Simulation summary

PBEsol ΔSCF on r2SCAN+rVV10 geometries predicts that a surface N atom (bonded to 2 H and Al, and to Al of the adsorbate; donating 2 H bonds to N; level with the adsorbate-free surface's top heavy atom) beside the adsorbed product of the step N-H* + AlMe3 → N-AlMe2* + CH4 on AlN(10-10), with one NH2 on each top Al and one H on each top N (coverage 1.08 per nm²) (remark: its lab check passed, but had no case like this; the product may have lower forms) has a core-level N 1s binding energy (from the vacuum level of the adsorbate-free surface, calibrated to one measured line) of 402.56 eV and a core-level N 1s binding-energy shift (relative to the substrate's own line) of 1.62 eV. transition-state theory on rev-vdW-DF2//r2SCAN+rVV10 predicts that the reaction [C2H3O2]* + Hf(NEtMe)4 → NEtMe* + [C2H3O2]Hf(NEtMe)3 (Hf(NEtMe)4 = tetrakis(ethylmethylamido)hafnium) at a full inhibitor layer of acetic acid (bound by AcOH + NH2* → C2H3O2* + NH3; 4.3 per nm²), less one molecule per cell, on amorphous Si3N4 with 4.3 NH2 and 4.3 NH per nm² (1.16 nm² cell, gas at 10 Pa) (remark: not checked against measurements; crowded by its periodic images; from a constrained structure, not a true saddle; its edge-sharing tetrahedra may be unusually reactive; one patch of a glass that a learned potential made; the slab has a lower form; with estimated vibrations) has a log10 of the net rate per site in s⁻¹, ignoring competing reactions (150 °C) of -19.9, a log10 of the net rate per site in s⁻¹, ignoring competing reactions (250 °C) of -17.1 and a log10 of the net rate per site in s⁻¹, ignoring competing reactions (350 °C) of -15.2. HSE06 hybrid DFT predicts that B-doped wurtzite AlN (25% of cations replaced), dopants in full columns along [0001] (fully relaxed Al36B12N48 supercell) (remark: this method missed its lab check) has a calculated band gap (counting any defect levels) of 5.9 eV. ωB97X-D3(BJ) gives gaseous Co(SiCl3)(CO)⁺ (doublet, rearranged, cation of: carbonyl(trichlorosilyl)cobalt) a Co-Si distance of 2.187 Å and a Co-C distance of 1.836 Å. a mean-field microkinetic model on rev-vdW-DF2 (worse than guessing on published processes) predicts that the three-step RhH(PF3)4/SiHCl3/H2 thermal ALD process for RhSi on Si-terminated RhSi(011) (MnP type, b < a < c setting) (doses: 10 Pa for 2 s then 100 Pa for 10 s then 100 Pa for 10 s, with 5 s purges) (remark: this model missed its lab check; growth from the precursor alone may be false; no growth of RhSi, with solid Rh2P favoured; that may be false, as this functional puts deposition too far uphill; not yet steady) has a net Rh growth per cycle (300 °C) of 0.060 atoms/nm² and a net Si growth per cycle (300 °C) of 0.059 atoms/nm². RPBE//rev-vdW-DF2 gives MoO2F adsorbed on Mo(321) (remark: the same calculation in rev-vdW-DF2 missed its lab check on binding energies) a harmonic free energy of adsorption at 10 Pa (200 °C) of -3.21 eV, a harmonic free energy of adsorption at 10 Pa (300 °C) of -2.92 eV and a harmonic free energy of adsorption at 10 Pa (400 °C) of -2.62 eV. r2SCAN with HSE06 band edges predicts that C replacing B in zincblende BP (remark: a further charge may be stable; this method missed its lab check) has a highest stable charge of 1 e and a lowest stable charge of 0.00 e. ωB97X-D3(BJ) gives gaseous BH2Br⁻ (doublet, anion of: bromoborane) a B-H distance (center to ligand) of 1.205 Å, a B-Br distance of 2.062 Å, a Br-B-H angle of 111 degrees and a H-B-H angle of 123 degrees. PBEsol on HSE06 geometries gives As replacing Hf in monoclinic HfO2 [#14] (charge 0, spin 1/2, about C1 symmetry, nucleus: O with 1 As at 1.81 Å and 2 Hf at 2.12 to 2.14 Å, 1.81 Å from the atom with the most spin) (remark: this charge is never the stable one) an isotropic ¹⁷O hyperfine coupling a of -6.01 MHz, an axial ¹⁷O hyperfine coupling b (A∥ = a + 2b) of -8.87 MHz, a quadrupole coupling eQVzz/h of ¹⁷O of -5.04 MHz and a net spin on the atom (in its Voronoi cell) of 0.052 electrons. HSE06 hybrid DFT predicts that a C atom (bonded to 1 C at 1.53 Å and 3 Si at 1.98 to 1.99 Å; 1.6 Å from the defect's centre; 3.2 Å into the 4H-SiC from the interface at the C face (000-1) of 4H-SiC) at a Si vacancy (charge +2; 3.9 Å into the 4H-SiC from the interface at the C face (000-1) of 4H-SiC) in a stack of SiO2 on the polar faces of 4H-SiC (model 4) (remark: one small model of the interface; atoms move off their sites) has an intrinsic-atomic-orbital (IAO) charge of C (ground state) of -0.73 e. r2SCAN meta-GGA gives the 10 O atoms (those within 4 Å of the defect) at interstitial H (charge -1; as H on metal; nearest metals Zn at 1.7 Å, Zn at 1.7 Å, Zn at 2.4 Å, Zn at 2.5 Å and Zn at 3.0 Å) in non-crystalline InGaZnO4 formed by cooling at 270 kelvin per picosecond (remark: not checked against measurements; a learned potential made the glass; usually not the lowest form at this charge; without the cell's charged background, about 0.2 eV higher per unit of positive charge) a mean initial-state O 1s binding-energy shift (relative to the same atoms without the defect) of -0.38 eV. CCSD(T)//ωB97X-D3(BJ) predicts that I⁻ production by DEA to gas-phase CdI2 with CdI as the neutral fragment (remark: not checked against measurements) has a thermochemical threshold energy at 0 K of -0.11 eV.